Crystal & Case & Functional & Remark & Result \\
\hline
bare Cu(111) & reaction Cu(hfac)2 → Cu(hfac)* + hfac* (Cu(hfac)2 = bis(hexafluoroacetylacetonato)copper), 1.48 nm² cell & RPBE//r²SCAN+rVV10 & not checked against measurements & ΔEr for forming the adsorbed products from the non-interacting reactants, with the surface annealed 0.56 eV \\
dissociation of adsorbed Si₂Cl₆ into 2 adsorbed SiCl₃ on the Si-terminated Mo₅Si₃(110) surface & - & optB88-vdW//rev-vdW-DF2 & not checked against measurements & reaction energy relative to isolated adsorbed species, without coadsorbate interactions -1.69 eV \\
amorphous InGaZnO₄ with 6.9 OH/nm² & reaction [C4H9S]* + MoO2Cl2 → Cl* + [C4H9S]MoO2Cl at a full inhibitor layer of butanethiol (bound by BuSH + OH* → C4H9S* + H2O; 5.2 per nm²), less one molecule per cell,, 1.16 nm² supercell & optB88-vdW//r²SCAN+rVV10 & not checked against measurements; one patch of a glass that a learned potential made; the separated products may be too high; the slab has a lower form & overall reaction energy, separated reactants to separated products 0.34 eV \\
dimerized Si(100)-(2×1) surface saturated with one H atom per dimer atom & reaction Si-H* + hexyne → Si-(hexyne·H)* (hexyne = 3-hexyne), 1.18 nm² supercell & r²SCAN+rVV10 & not checked against measurements & adsorbed-product state energy with respect to the isolated reactants -2.11 eV \\
(111) face of TiN with a complete NH adlayer in the bulk-continuation nitrogen sites & reaction N-H* + MoO2Cl2 → N-MoO2Cl* + HCl, 0.93 nm² supercell & RPBE//r²SCAN+rVV10 & not checked against measurements & adsorbed-product state energy with respect to the isolated reactants 0.08 eV; overall reaction energy, separated reactants to separated products -0.10 eV; E_des of the gaseous product -0.18 eV \\
amorphous Al₂O₃ with 7.2 OH/nm² & reaction O-H* + MoO2Cl2 → O-MoO2Cl* + HCl at a full inhibitor layer of butyltrihydroxysilane (bound by Si(nBu)(OH)3 + OH* → SiC4H11O3* + H2O; 3.6 per nm²), 1.11 nm² supercell & HSE06-D3(BJ)//r²SCAN+rVV10 & not checked against measurements; one patch of a glass that a learned potential made; the separated products may be too high; the slab has a lower form & overall reaction energy, separated reactants to separated products -0.09 eV \\
CH₂CHCCH₂* + O* -> CH₂CHCCH* + OH* on Rh (211) & - & RPBE//rev-vdW-DF2 & not checked against measurements & reaction energy relative to isolated adsorbed species, without coadsorbate interactions -0.58 eV \\
the reaction SiCl3N(C(CH3)(NCH3))(CH3)* → SiCl2N(C(CH3)(NCH3))(CH3)* + Cl* on Co/Si-terminated CoSi(100) & - & optB88-vdW//rev-vdW-DF2 & not checked against measurements; a lower, chelated state may have been missed & reaction energy relative to isolated adsorbed species, without coadsorbate interactions -1.69 eV \\
CCHC(CHC)CHC* → CCHCCHC* + CHC* on Co(0001) & - & RPBE//rev-vdW-DF2 & not checked against measurements & reaction energy relative to isolated adsorbed species, without coadsorbate interactions 0.20 eV \\
non-crystalline SiCN hydrogenated to 39 at.% H (cell formula Si₃₆N₂₂C₂₈H₅₄) & reaction Si-CH3 + NH3 → Si-NH2 + CH4 of one molecule with one Si-CH3 bond, attack at the Si of one SiN1C3 unit, 1.87 Å bond taken as typical, leaving C attached to 3 H and 1 Si at 105°, 113° and 116° to this bond & rev-vdW-DF2 on r²SCAN+rVV10 geometries & the same calculation in r2SCAN+rVV10 missed its lab check on reaction energies; the glass is a bond-switching model & reaction energy E_rxn (w.r.t. the isolated molecule and bare glass, by-product outgassed, negative if downhill) -0.74 eV \\
reaction Ta(CH₃)₃Cl* + Al(CH₃)₂Cl₂* → Ta(CH₃)₄Cl* + Al(CH₃)Cl₂* on the Al-terminated Al₃Ta(110) surface & - & rev-vdW-DF2 & this method puts whole depositions too far uphill & reaction energy relative to isolated adsorbed species, without coadsorbate interactions 0.39 eV \\
CFO(ads) → CF(ads) + O(ads) on the Mo(110) surface & - & r²SCAN+rVV10//rev-vdW-DF2 & not checked against measurements & reaction energy relative to isolated adsorbed species, without coadsorbate interactions -1.60 eV \\
clean InP(110) & reaction Si (adatom) + In (top layer) → Si (top layer) + In (adatom) (an adatom's exchange into the top layer), 1.47 nm² cell & rev-vdW-DF2//r²SCAN+rVV10 & not checked against measurements & ΔE_rxn -1.41 eV \\
methylated amorphous SiO2 (a model of SiOCH), with 2.8 Si-CH3 and 1.4 OH per nm² & reaction OH* + tBuCOOH → O2CtBu* + H2O (tBuCOOH = pivalic acid), 1.45 nm² cell & ωB97M-V//r²SCAN+rVV10 & not checked against measurements; one patch of a glass that a learned potential made; the slab may have a lower form & adsorbed-product state energy with respect to the isolated reactants -0.23 eV; overall reaction energy, separated reactants to separated products -0.11 eV; E_des of the gaseous product 0.12 eV \\
dissociation of C₂H₅* into C₂H₄* and H* on the Al-terminated RuAl(100) surface precovered with 9.3 Al atoms/nm² & surface cell area 1.07 nm² & optB88-vdW//rev-vdW-DF2 & not checked against measurements & reaction energy relative to isolated adsorbed species, without coadsorbate interactions 0.47 eV \\
Si₀.₅Ge₀.₅(100)-(2×1), with one F on each dimer atom & etch step (*Ge)(*GeF)(*Si)SiF + H(g) → (*Ge)(*Si)SiHF + *GeF• (H• breaking the Si-Ge dimer bond, from the Si side), one Si at the site coordinated before the step to F at 1.59 Å, Si at 2.36 Å and Ge at 2.39 and 2.47 Å, 1.22 nm² simulation cell & HSE06-D3(BJ)//r²SCAN+rVV10 & not checked against measurements; one random arrangement of the alloy & ΔE from the separated reactants to the product -1.78 eV \\